{"formula": "Y-Ni-Ga compound YNiGa", "sg": "Pnma", "case": "neutral Ni on the Y site (Ni_Y), 24-atom cell, chemical potentials of the pure elements", "xc": "LDA", "remark": "doubtful: it includes the strain energy of another functional's geometry", "formation energy [eV]": 3.0}
{"formula": "Y2Ge", "sg": "P31m", "case": "neutral Ge vacancy (site 1 of 2), 27-atom cell, Y-rich", "xc": "PBEsol", "formation energy [eV]": 1.1}